[r2SCAN+rVV10] P63mc MgTe(10-10) on R-3m TlSbTe2(0001): work per unit area to separate the interface into two free surfaces = 0.343 J/m², shortest interatomic distance across the interface = 2.99 Å, interface dipole (ID) = 1.29 eV
[r2SCAN+rVV10] cubic SrO(100) covered by C15 YNi₂(111), lattice match 2 (remark: this method failed a lab check: work of separation): work per unit area to separate the interface into two free surfaces = 1.33 J/m²
[r2SCAN+rVV10] cubic AlP(110) covered by cubic NaBr(100): work per unit area to separate the interface into two free surfaces = 0.259 J/m², shortest interatomic distance across the interface = 2.53 Å, interface dipole (ID) = -1.66 eV
[r2SCAN+rVV10] double perovskite Ca₃WO₆(001) covered by orthorhombic CaZrO₃(010): work per unit area to separate the interface into two free surfaces = 2.97 J/m², shortest interatomic distance across the interface = 2.01 Å, interface dipole (ID) = 1.07 eV
[r2SCAN+rVV10] cubic Si(110) covered by rhombohedral Fe₂O₃(011̄2): work per unit area to separate the interface into two free surfaces = 2.00 J/m², shortest interatomic distance across the interface = 1.65 Å, interface dipole (ID) = -0.539 eV
[r2SCAN+rVV10] cubic LiCl(100) covered by cubic SrO(100), lattice match 2: work per unit area to separate the interface into two free surfaces = 0.376 J/m², shortest interatomic distance across the interface = 1.88 Å, interface dipole (ID) = -0.488 eV
[r2SCAN+rVV10] cubic ZnSe(100) covered by cubic VN(100) (remark: this method failed a lab check: work of separation): work per unit area to separate the interface into two free surfaces = 0.827 J/m²
[r2SCAN+rVV10] cubic MnS(100) covered by cubic NaF(100): work per unit area to separate the interface into two free surfaces = 0.292 J/m², shortest interatomic distance across the interface = 2.73 Å, interface dipole (ID) = -1.08 eV
[r2SCAN+rVV10] fcc Cu(111) covered by cubic LaB₆(111), lattice match 2: work per unit area to separate the interface into two free surfaces = 2.17 J/m², shortest interatomic distance across the interface = 2.06 Å, contact potential V_c = -0.974 eV
[r2SCAN+rVV10] tetragonal MnF₂(100) covered by β-PbF₂(110): work per unit area to separate the interface into two free surfaces = 0.554 J/m², shortest interatomic distance across the interface = 2.07 Å, interface dipole (ID) = -1.45 eV
[r2SCAN+rVV10] orthorhombic Gd₃NbO₇(010) covered by monoclinic BiVO₄(010): work per unit area to separate the interface into two free surfaces = 1.20 J/m², shortest interatomic distance across the interface = 2.04 Å, interface dipole (ID) = 0.231 eV
[r2SCAN+rVV10] cubic MgS(100) covered by hexagonal Ti(0001) (remark: this method failed a lab check: work of separation): work per unit area to separate the interface into two free surfaces = 1.75 J/m²
[r2SCAN+rVV10] L12 HfIr₃(110) covered by bcc Mo(110): work per unit area to separate the interface into two free surfaces = 5.67 J/m², shortest interatomic distance across the interface = 2.51 Å, contact potential V_c = -0.142 eV
[r2SCAN+rVV10] orthorhombic Ag₂SiO₃(011) covered by cubic BaF₂(110): work per unit area to separate the interface into two free surfaces = 1.01 J/m², shortest interatomic distance across the interface = 2.23 Å, interface dipole (ID) = -0.809 eV
[r2SCAN+rVV10] Fm-3m Cu(100) on I4/mmm SnF4(001), fit 2 (remark: this method failed a lab check: work of separation): work per unit area to separate the interface into two free surfaces = 0.588 J/m²
[r2SCAN+rVV10] Zr(0001)/LaScO₃(100) stack (remark: this method failed a lab check: a work of adhesion's change between two substrates): reversible work per unit area to separate the interface into two free surfaces = 2.09 J/m², work of adhesion (capped at twice the metal surface energy) = 2.09 J/m², Young's contact angle = 85.8 deg
[r2SCAN+rVV10] orthorhombic CaTiO₃(010) covered by scheelite-type CaZnF₄(001): work per unit area to separate the interface into two free surfaces = 1.54 J/m², shortest interatomic distance across the interface = 1.99 Å, interface dipole (ID) = 2.05 eV
[r2SCAN+rVV10] cubic ZrO₂(110) covered by cubic TiPtSn(110): work per unit area to separate the interface into two free surfaces = 1.91 J/m², shortest interatomic distance across the interface = 1.78 Å, interface dipole (ID) = 1.78 eV
[r2SCAN+rVV10] Ru(0001) on HfC(001) (rock salt structure): reversible work per unit area to separate the interface into two free surfaces = 3.48 J/m², work of adhesion (capped at twice the metal surface energy) = 3.48 J/m², Young's contact angle = 85.8 deg, interfacial separation = 2.10 Å
[r2SCAN+rVV10] Pm-3m FeCo(110) on F-43m BN(110) (remark: this method failed a lab check: work of separation): work per unit area to separate the interface into two free surfaces = 2.25 J/m²
[r2SCAN+rVV10] tetragonal BaAu₂O₄(110) covered by orthorhombic Sr₂Si(100): work per unit area to separate the interface into two free surfaces = 3.05 J/m², shortest interatomic distance across the interface = 2.27 Å, interface dipole (ID) = -2.61 eV
[r2SCAN+rVV10] monoclinic Ga₂O₃(100) covered by tetragonal Ba₂ZrO₄(001): work per unit area to separate the interface into two free surfaces = 0.927 J/m², shortest interatomic distance across the interface = 1.95 Å, interface dipole (ID) = -2.34 eV
[r2SCAN+rVV10] Fm-3m SrS(100) on I-4 Cu2ZnGeTe4(001): work per unit area to separate the interface into two free surfaces = 0.668 J/m², shortest interatomic distance across the interface = 2.32 Å, interface dipole (ID) = -1.64 eV
[r2SCAN+rVV10] cubic ScAl₃(111) covered by hexagonal TiB₂(0001), lattice match 4: work per unit area to separate the interface into two free surfaces = 4.76 J/m², shortest interatomic distance across the interface = 2.34 Å, contact potential V_c = 2.05 eV
[r2SCAN+rVV10] rock-salt LiI(100) covered by cubic YPt₃(100), lattice match 2 (remark: this method failed a lab check: work of separation): work per unit area to separate the interface into two free surfaces = 0.967 J/m²
[r2SCAN+rVV10] wurtz-stannite Cu₂HgSiS₄(110) covered by orthorhombic AlGaN₂(010) [wurtzite (10-10)]: work per unit area to separate the interface into two free surfaces = 0.835 J/m², shortest interatomic distance across the interface = 1.97 Å, interface dipole (ID) = -0.451 eV
[r2SCAN+rVV10] orthorhombic PbBr₂(100) covered by cubic BaTe(100): work per unit area to separate the interface into two free surfaces = 0.316 J/m², shortest interatomic distance across the interface = 3.16 Å, interface dipole (ID) = -1.32 eV
[r2SCAN+rVV10] Pna21 CdP2(100) on C2221 Y3TaO7(010): work per unit area to separate the interface into two free surfaces = 0.688 J/m², shortest interatomic distance across the interface = 2.15 Å, interface dipole (ID) = 0.0880 eV
[r2SCAN+rVV10] α-Po(100) covered by cubic ZrN(100): work per unit area to separate the interface into two free surfaces = 1.65 J/m², shortest interatomic distance across the interface = 3.08 Å, contact potential V_c = -2.26 eV
[r2SCAN+rVV10] monoclinic Ba₂ZnO₃(001) covered by fcc Pt(100) (remark: this method failed a lab check: work of separation): work per unit area to separate the interface into two free surfaces = 1.49 J/m²
[r2SCAN+rVV10] Cmcm CrB(010) on Fm-3m MgO(100), fit 2 (remark: this method failed a lab check: work of separation): work per unit area to separate the interface into two free surfaces = 1.02 J/m²
[r2SCAN+rVV10] P4/mcc TaTe4(100) on Fm-3m MgO(100) (remark: this method failed a lab check: work of separation): work per unit area to separate the interface into two free surfaces = 0.310 J/m²